First-principles data

At the HSE06 level, C on O's site next to Mg on Zr's site in monoclinic ZrO2 (P21/c) (charge +1, spin 1/2, on the O site with 3 Zr at a mean 2.09 Å, about C1 symmetry) (remark: this charge is never the stable one) shows a summed spin population Σρ(C) of 0.54 electrons, a summed spin population Σρ(Mg) of 0.08 electrons, a summed spin population Σρ(O) of 0.25 electrons and a summed spin population Σρ(Zr) of 0.14 electrons.